Simulation summary

silicon-doped tetragonal-phase HfO₂ (P42/nmc), doping level 6.25% of cation sites, polar-phase (111) in-plane lattice, ε∥ = -3%, this phase in its lowest-energy epitaxial orientation, single quasirandom Hf₃₀Si₂O₆₄ supercell | r2SCAN+rVV10 (remark: this method missed its lab check; the monoclinic phase is strongly distorted; the tetragonal cell is distorted, and is tetragonal only on average) | energy relative to the monoclinic film: -41.1 meV per formula unit